- tetragonal Cs₂PbSnBr₆ [P4/mmm]: DFT-LDA calculated band gap 1.00 eV